First-principles data

1. product complex of the gas-phase protolysis Nb((CH3)3CN)(N(CH3)2)3 + CH3OH → Nb((CH3)3CN)(N(CH3)2)2(CH3O) + HN(CH3)2, S = 0: PBE0-D3(BJ)//ωB97X-D3(BJ) (remark: not checked against measurements) relative enthalpy at 298 K (vs. separated reactants) -98.7 kJ mol⁻¹
2. Mg/W-substituted SrZrO3 in the perovskite structure (1 Zr-site Mg and 1 Zr-site W per 8 f.u.), most stable configuration found, fully relaxed, P-1 symmetry, pseudocubic a ≤ b ≤ c: PBEsol on r²SCAN+rVV10 geometries (remark: not checked against measurements) mean Born effective charge Z*_aa of O -2.74 e, avg. O Born effective charge (BEC, bb component) -2.75 e, average dynamical effective charge of oxygen in the c direction -2.71 e
3. solid MgNb2(C2H6O)2(OEt)12 (C2H6O has SMILES CCO), molecular crystal (P-1, 1 f.u. per primitive cell), disordered crystal modelled with a single ordered arrangement: r²SCAN+rVV10//rev-vdW-DF2 (remark: the same calculation in rev-vdW-DF2 missed its lab check on differences between like compounds; melting and decomposition are ignored) decimal logarithm of the saturated vapour pressure in Pa at 25 °C -9.4, decimal logarithm of the saturated vapour pressure in Pa at 125 °C -1.4, decimal logarithm of the saturated vapour pressure in Pa at 175 °C 1.3, decimal logarithm of the saturated vapour pressure in Pa at 225 °C 3.4, T_sub(P_vap = 1 Torr) 467 K
4. gaseous GaBr2I, name: dibromoiodogallium: binary-encounter-Bethe (BEB) theory on Hartree-Fock orbitals with an ωB97M-V threshold (remark: this method missed its lab check) maximum total ionisation cross section by electron impact 15.1 Å²
5. RhH(PF3)4* → RhH(PF3)3* + PF3* on Rh(111) precovered with 7.6 H atoms/nm², 1.57 nm² of surface per periodic cell: optB88-vdW//rev-vdW-DF2 (remark: the same calculation in rev-vdW-DF2 missed its lab check on clean surfaces' barriers; it binds differently on the clean surface; the clean surface's value is doubtful) ΔE_TS relative to the clean surface (gas-phase reference for both) -0.23 eV
6. Ta5N6 (space group #193), Ru substitutional on N: RPBE on r²SCAN geometries (remark: not checked against measurements) defect formation energy of dissolved Ru, chemical potentials set by bulk Ru and N2 3.78 eV
7. ZnSe (space group #216), In substituting for Zn at the Zn core of a 30° Shockley partial, Burgers vector 1/6⟨112⟩, line along ⟨110⟩, glide plane (111), core structure: glide set, unreconstructed, one defect per 16.0 Å of line: DFT (r2SCAN) In nearest-neighbour distance at the dislocation core (q = -1) 2.56 Å, Loewdin partial charge of the indium atom at the dislocation core, for overall defect charge -1 -0.24 e, lowest-energy site to core center distance (q = -1) 0.1 Å, percentage excess in Voronoi volume, in the pristine core, at its preferred site in charge state -1 14.5 %
8. SiH3 adsorbed on Ru(10-15) with an Si precoverage of 5.9 nm⁻², 1.35 nm² of surface per periodic cell: rev-vdW-DF2 (remark: this method missed its lab check on clean surfaces; an adsorbed state may be short-lived) change in adsorption energy relative to the clean surface (positive = weaker binding) 0.02 eV
9. cubic BN (F-43m) containing 5.3×10²¹ cm⁻³ substitutional Se on N sites (6.25% site fraction), periodically doped with neutral impurities, r2SCAN cell parameters from before doping, excluding SOC: LAK on r²SCAN geometries (remark: not checked against measurements) Fermi level relative to the conduction band minimum in the rigid-band model of the undoped host with the same number of electrons 1.097 eV, density of states at E_F with the host bands unperturbed and E_F shifted to give the same electron concentration 8.2e+21 per eV per cm³
10. otherwise H-covered Si(110), band of the Si-H stretch of SiH bonded to Ge and two Si (one mode per cell) at the reacting site after the step SiHCl3(g) → SiHCl2* + Cl* (at two bonded surface atoms (bare Ge and bare Ge)), 1.3 nm² cell: rev-vdW-DF2 (remark: not checked against measurements; the product may have lower forms) infrared band strength per cell for out-of-plane polarisation 3.2 km/mol
11. α-GaN, Be–Fe defect pair (Be_i–Fe_Ga), charge +1, spin 2, about Cs symmetry, nucleus: N with 1 Be at 1.65 Å, 3 Ga at 1.98 to 2.03 Å and 1 Fe at 2.19 Å, 2.19 Å from the atom with the most spin, mean of 2 alike: hybrid DFT (HSE06) ¹⁴N isotropic hyperfine coupling constant 4.06 MHz, nitrogen-14 anisotropic hyperfine parameter (A∥ − a)/2 0.75 MHz, site spin magnetisation (Voronoi-cell integration) 0.051 electrons, atomic s spin population ρ_s (PAW sphere) 0.006 electrons, integrated p spin density inside the atomic PAW sphere 0.028 electrons
12. H2O adsorbate on Ir(211) precovered with acetylacetonate (acac) at an areal density of 1.6 nm⁻², 1.82 nm² cell, acac: acetylacetonate: RPBE//rev-vdW-DF2 (remark: the same calculation in rev-vdW-DF2 missed its lab check on clean surfaces; the layer rearranges into a lower form than its reference; the search may have missed a lower arrangement of the layer; the clean surface's cell may differ in width) change in adsorption energy relative to the clean surface (positive = weaker binding) -0.04 eV